DFT results

Formula & Space group & System & Functional & Result \\
\hline
monoclinic Ir2Cr & C2/m, monoclinic & - & PBEsol+DMFT & largest lasting moment of a d shell in the paramagnet 0.548 μB; largest instantaneous moment of a d shell 2.114 μB; mass enhancement of the quasiparticles 1.311 \\
Sr2AgSn3 & Cm & - & hybrid DFT (HSE06) & theoretical band gap 0.00 eV \\
cubic strontium hexafluoroplumbate(IV) & Fm-3m, cubic & - & SevenNet-0 (machine-learned potential) & lowest optical phonon at the zone centre (negative if imaginary) 23.38 cm⁻¹ \\
BeCd3TeSe3 & R3m & - & Hartree-Fock+SOC & transverse speed of sound in a polycrystal 2.130 km/s; elastic Debye temperature 230.2 K \\
TiSi2O6 & C2 & - & DFT (r2SCAN) & mean distance from Si to its 4 nearest neighbours 1.621 Å; mean distance from Ti to its 4 nearest neighbours 1.809 Å \\
orthorhombic AuKNaAs & Ama2, orthorhombic & - & DFT (r2SCAN) & theoretical smallest direct gap 1.190 eV \\
orthorhombic silver metagermanate & P212121, orthorhombic & - & hybrid DFT (HSE06) & formation energy -0.88 eV/atom \\
rhombohedral Al5As2P3 & R3m, rhombohedral & +1.5% (0001) biaxial strain & hybrid DFT (HSE06) & theoretical smallest direct gap 2.844 eV; energy relative to the unstrained cell 5.530 meV/atom; mean in-plane stress, positive in tension 2.696 GPa \\
hexagonal NbHfC2 & P-6m2, hexagonal & - & DFT (r2SCAN) & density 8.829 g/cm³; mean distance to the nearest neighbour 2.175 Å; lattice constant a 3.768 Å; lattice constant c 4.519 Å; mean distance from the Hf site to its 5 nearest neighbours 2.209 Å \\
tetragonal LaSb2O4Cl & P4/mmm, tetragonal & - & DFT (r2SCAN) & formation energy -2.18 eV/atom \\
trigonal ReVP2 & P-3m1, trigonal & - & PET-OMat-S (machine-learned potential) & elastic constant C44 224.0 GPa; Poisson's ratio (Hill average) 0.233; longitudinal speed of sound in a polycrystal 5.972 km/s; transverse speed of sound in a polycrystal 3.524 km/s; elastic Debye temperature 485.6 K \\
tetragonal MgRb2GeO4 & I-4, tetragonal & - & DFT (LDA) & formation energy -2.30 eV/atom \\